Computed values

AlGa2ScO6 in C2/c / r²SCAN / atomic volume 11 Å^3/atom
CuMo4Nb5 in P4/mmm / r²SCAN / atomic volume 16 Å^3/atom